Relaxed structures from a DFT study of the reaction SiH2Cl* → SiH2* + Cl* (decomposition of an adsorbed fragment; the group's Cl moves to a surface Si atom that is three or more bonds from its site, and its Si atom bonds to a surface Si atom that is two bonds from its site) at the two atoms of one dimer (Si-SiH2Cl and Si-Cl) on otherwise clean Si(001)-2×1, strained by −3.0% in its plane

They can include metastable forms and reference structures, such as a clean host or a free molecule. Learned potentials proposed many of the starting structures, and made any amorphous part.

A slab (Cl2H34Si113), relaxed in r2SCAN+rVV10 with the first 64 atoms held:
149
Lattice="14.9135 0 0 0 14.9135 0 0 0 25" pbc="T T F"
H 1.864 0.753 6
H 5.593 0.753 6
H 9.321 0.753 6
H 13.049 0.753 6
H 1.864 2.975 6
H 5.593 2.975 6
H 9.321 2.975 6
H 13.049 2.975 6
H 1.864 4.482 6
H 5.593 4.482 6
H 9.321 4.482 6
H 13.049 4.482 6
H 1.864 6.704 6
H 5.593 6.704 6
H 9.321 6.704 6
H 13.049 6.704 6
H 1.864 8.21 6
H 5.593 8.21 6
H 9.321 8.21 6
H 13.049 8.21 6
H 1.864 10.432 6
H 5.593 10.432 6
H 9.321 10.432 6
H 13.049 10.432 6
H 1.864 11.938 6
H 5.593 11.938 6
H 9.321 11.938 6
H 13.049 11.938 6
H 1.864 14.16 6
H 5.593 14.16 6
H 9.321 14.16 6
H 13.049 14.16 6
Si 1.864 1.864 6.993
Si 5.593 1.864 6.993
Si 9.321 1.864 6.993
Si 13.049 1.864 6.993
Si 1.864 5.593 6.993
Si 5.593 5.593 6.993
Si 9.321 5.593 6.993
Si 13.049 5.593 6.993
Si 1.864 9.321 6.993
Si 5.593 9.321 6.993
Si 9.321 9.321 6.993
Si 13.049 9.321 6.993
Si 1.864 13.049 6.993
Si 5.593 13.049 6.993
Si 9.321 13.049 6.993
Si 13.049 13.049 6.993
Si 0 1.864 8.38
Si 3.728 1.864 8.38
Si 7.457 1.864 8.38
Si 11.185 1.864 8.38
Si 0 5.593 8.38
Si 3.728 5.593 8.38
Si 7.457 5.593 8.38
Si 11.185 5.593 8.38
Si 0 9.321 8.38
Si 3.728 9.321 8.38
Si 7.457 9.321 8.38
Si 11.185 9.321 8.38
Si 0 13.049 8.38
Si 3.728 13.049 8.38
Si 7.457 13.049 8.38
Si 11.185 13.049 8.38
Si 11.238 7.445 9.741
Si 7.417 -0.001 9.783
Si 14.857 0 9.767
Si 3.771 3.732 9.775
Si 7.418 3.73 9.772
Si 11.192 3.733 9.787
Si 14.874 3.727 9.772
Si 3.766 7.449 9.763
Si 7.406 7.454 9.763
Si 14.887 7.455 9.755
Si 3.767 11.191 9.758
Si 7.428 11.188 9.757
Si 11.248 11.201 9.753
Si 14.896 11.189 9.772
Si 3.762 14.911 9.781
Si 11.198 14.906 9.785
Si 9.337 7.422 11.014
Si 9.345 11.228 11.031
Si 1.864 3.731 11.074
Si 9.291 3.758 11.121
Si 1.864 7.457 11.064
Si 1.883 11.173 11.084
Si 1.844 14.91 11.067
Si 9.302 14.891 11.12
Si 13.033 -0.001 11.25
Si 13.037 3.712 11.241
Si 5.58 7.432 11.245
Si 13.06 7.452 11.208
Si 5.596 11.197 11.213
Si 13.068 11.215 11.236
Si 5.602 3.735 11.253
Si 5.592 14.91 11.269
Si 9.438 9.318 12.269
Si 1.856 1.861 12.432
Si 1.882 5.602 12.428
Si 1.94 9.301 12.444
Si 1.857 13.047 12.437
Si 9.306 1.868 12.457
Si 9.234 5.646 12.485
Si 9.305 13.013 12.503
Si 13.028 5.592 12.638
Si 5.577 9.33 12.609
Si 13.085 9.324 12.608
Si 5.59 1.87 12.688
Si 13.037 1.861 12.692
Si 5.599 5.584 12.715
Si 5.59 13.031 12.691
Si 13.034 13.06 12.703
Si 7.64 9.319 13.654
Si 0.06 5.628 13.933
Si 11.079 5.639 13.938
Si 0.099 9.299 13.917
Si 11.135 9.331 13.863
Si 0.082 1.736 13.989
Si 11.087 1.748 14.007
Si 3.633 1.982 13.981
Si 7.531 1.98 14.011
Si 3.623 5.492 13.964
Si 3.682 9.396 13.997
Si 3.637 12.925 13.984
Si 11.077 13.124 14.014
Si 0.081 13.183 13.996
Si 7.515 5.59 14.097
Si 7.503 12.932 14.067
Si 1.025 3.693 14.734
Si 1.047 11.232 14.733
Si 2.744 14.91 14.729
Si 8.452 0.007 14.785
Si 10.14 3.704 14.76
Si 3.138 7.436 15.148
Si 10.547 11.163 15.139
Si 0.751 7.465 15.164
Si 10.453 7.524 15.155
Si 8.066 7.629 15.199
Si 8.179 10.975 15.213
Si 0.542 0.004 15.528
Si 3.221 3.737 15.51
Si 7.95 3.749 15.531
Si 3.243 11.17 15.515
Si 10.66 14.904 15.516
H 5.833 9.41 16.565
Si 7.311 9.331 16.708
Cl 3.851 7.349 17.101
Cl 11.304 7.556 17.054
H 7.668 9.318 18.153

A slab (Cl2H34Si113), relaxed in r2SCAN+rVV10 with the first 64 atoms held:
149
Lattice="14.9135 0 0 0 14.9135 0 0 0 25" pbc="T T F"
H 1.864 0.753 6
H 5.593 0.753 6
H 9.321 0.753 6
H 13.049 0.753 6
H 1.864 2.975 6
H 5.593 2.975 6
H 9.321 2.975 6
H 13.049 2.975 6
H 1.864 4.482 6
H 5.593 4.482 6
H 9.321 4.482 6
H 13.049 4.482 6
H 1.864 6.704 6
H 5.593 6.704 6
H 9.321 6.704 6
H 13.049 6.704 6
H 1.864 8.21 6
H 5.593 8.21 6
H 9.321 8.21 6
H 13.049 8.21 6
H 1.864 10.432 6
H 5.593 10.432 6
H 9.321 10.432 6
H 13.049 10.432 6
H 1.864 11.938 6
H 5.593 11.938 6
H 9.321 11.938 6
H 13.049 11.938 6
H 1.864 14.16 6
H 5.593 14.16 6
H 9.321 14.16 6
H 13.049 14.16 6
Si 1.864 1.864 6.993
Si 5.593 1.864 6.993
Si 9.321 1.864 6.993
Si 13.049 1.864 6.993
Si 1.864 5.593 6.993
Si 5.593 5.593 6.993
Si 9.321 5.593 6.993
Si 13.049 5.593 6.993
Si 1.864 9.321 6.993
Si 5.593 9.321 6.993
Si 9.321 9.321 6.993
Si 13.049 9.321 6.993
Si 1.864 13.049 6.993
Si 5.593 13.049 6.993
Si 9.321 13.049 6.993
Si 13.049 13.049 6.993
Si 0 1.864 8.381
Si 3.728 1.864 8.381
Si 7.457 1.864 8.381
Si 11.185 1.864 8.381
Si 0 5.593 8.381
Si 3.728 5.593 8.381
Si 7.457 5.593 8.381
Si 11.185 5.593 8.381
Si 0 9.321 8.381
Si 3.728 9.321 8.381
Si 7.457 9.321 8.381
Si 11.185 9.321 8.381
Si 0 13.049 8.381
Si 3.728 13.049 8.381
Si 7.457 13.049 8.381
Si 11.185 13.049 8.381
Si 11.234 7.444 9.749
Si 14.848 0.002 9.768
Si 3.785 3.73 9.775
Si 7.436 3.729 9.775
Si 11.218 3.735 9.791
Si 14.878 3.729 9.77
Si 3.746 7.451 9.76
Si 7.406 7.456 9.763
Si 14.867 7.454 9.766
Si 3.783 11.192 9.76
Si 7.434 11.187 9.758
Si 11.265 11.197 9.751
Si 14.905 11.187 9.763
Si 3.753 14.911 9.776
Si 7.397 14.911 9.781
Si 11.179 14.907 9.783
Si 9.329 7.42 11.025
Si 9.359 11.217 11.019
Si 1.838 0.004 11.063
Si 1.875 3.732 11.062
Si 9.316 3.748 11.118
Si 1.85 7.461 11.069
Si 1.892 11.189 11.068
Si 9.277 14.887 11.117
Si 13.013 0.009 11.242
Si 5.565 7.442 11.226
Si 13.042 7.443 11.238
Si 5.608 11.209 11.227
Si 13.088 11.191 11.233
Si 5.621 3.727 11.257
Si 13.061 3.733 11.259
Si 5.571 14.904 11.27
Si 9.446 9.32 12.28
Si 1.854 1.869 12.425
Si 1.848 5.593 12.429
Si 1.898 9.325 12.434
Si 1.85 13.056 12.429
Si 9.306 1.859 12.461
Si 9.289 5.631 12.485
Si 9.233 13.001 12.479
Si 5.576 9.324 12.603
Si 13.113 9.319 12.642
Si 5.587 1.865 12.693
Si 13.033 1.864 12.69
Si 5.58 5.597 12.689
Si 13.027 5.594 12.697
Si 5.598 13.038 12.715
Si 13.055 13.054 12.661
Si 7.638 9.327 13.655
Si 11.145 9.321 13.88
Si 11.08 13.018 13.924
Si 0.079 1.749 13.979
Si 7.53 1.749 14.015
Si 3.626 1.984 13.98
Si 11.086 1.986 14.015
Si 3.624 5.469 13.974
Si 11.056 5.53 13.992
Si 0.076 5.716 13.986
Si 0.119 9.2 13.976
Si 3.677 9.442 13.987
Si 3.626 12.932 13.978
Si 0.078 13.171 13.986
Si 7.494 5.693 14.06
Si 7.517 13.05 14.098
Si 2.725 0 14.726
Si 0.981 3.733 14.726
Si 2.752 7.463 14.717
Si 0.992 11.19 14.725
Si 10.131 0.03 14.762
Si 8.467 3.716 14.788
Si 10.52 7.478 15.149
Si 8.137 7.664 15.21
Si 8.076 11.012 15.201
Si 10.462 11.143 15.16
Si 0.522 0.006 15.519
Si 3.184 3.729 15.52
Si 10.673 3.757 15.517
Si 0.552 7.461 15.52
Si 3.197 11.189 15.517
Si 7.94 14.892 15.533
H 5.832 9.297 16.657
Si 7.322 9.325 16.73
Cl 11.322 7.491 17.064
Cl 11.305 11.199 17.058
H 7.733 9.325 18.16
